DFT results

r²SCAN ΔSCF on r²SCAN+rVV10 geometries predicts that a Xe atom (no bond to the surface) of reacted XeF2 (split into Xe (with no bond to the surface) and 2 × F (on Ta)) on bare Ta(110) slab (coverage 0.81 per nm²) (remark: not checked against measurements; other products may be lower) has a XPS chemical shift of Xe 3d5/2 vs. Xe bonded to 2 F in XeF2(g) (adsorbate-free surface work function added) of -4.38 eV, an initial-state Xe 3d5/2 binding energy shift (vs. Xe bound to 2 F in gaseous XeF2, work function of the adsorbate-free surface added) of -2.28 eV and a final-state (FS) term of the Xe 3d5/2 CLS (ref. Xe bound to 2 F in XeF2 gas, adsorbate-free surface WF added) of -2.10 eV.